{"formula": "Co2Cu5", "sg": "No. 12", "case": "(100) facet, thickness t = 8.2 Å", "xc": "HSE12s", "computed energy gap [eV]": 0.0}
{"formula": "ordered BiSbS1.5Te1.5", "case": "2D slab", "xc": "SCAN+rVV10", "valence band maximum below the vacuum level [eV]": 5.2}
{"formula": "CsCaBr3", "sg": "No. 63", "xc": "DFT (PBEsol)", "computed largest energy gap near the Fermi level [eV]": 4.316, "computed E_gap (HOMO-LUMO) [eV]": 4.316}
{"formula": "Ba2NiO4", "sg": "No. 139", "case": "(001) facet, thickness t = 6.4 Å", "xc": "hybrid DFT (HSE06)", "computed energy gap [eV]": 0.0}
{"formula": "AgAlSTe", "sg": "No. 9", "xc": "WC", "me* [mₑ]": 0.16}
{"formula": "CsTlCu2Cl4", "sg": "No. 23", "case": "(010) facet, thickness t = 4.0 Å", "xc": "vdW-DF2", "electron affinity χ [eV]": 3.0}
{"formula": "SrFe2NAs", "sg": "No. 63", "case": "(100) facet, thickness t = 5.8 Å", "xc": "DFT (r2SCAN)", "remark": "doubtful", "WF [eV]": 3.7}
{"formula": "Au3Cu2", "sg": "No. 164", "xc": "r²SCAN-L", "volume [Å^3/atom]": 17}
{"formula": "Hf2Zr2NbS10", "sg": "P-3m1", "case": "neutral Nb interstitial, 45-atom cell, from the pure elements", "xc": "rVV10", "defect formation energy [eV]": 0.3}
{"formula": "MgHg2Se3", "sg": "No. 8", "xc": "B3PW91", "volume [Å^3/atom]": 29}
{"formula": "K2SCl6", "sg": "No. 12", "case": "Ga at the S position, sublattice concentration 1/4", "xc": "hybrid DFT (HSE06)", "computed largest energy gap near the Fermi level [eV]": 2.791, "computed E_gap (HOMO-LUMO) [eV]": 0.000}
{"formula": "KNa2YCl6", "sg": "No. 146", "xc": "vdW-DF-C09", "remark": "doubtful", "me* [mₑ]": 5.42}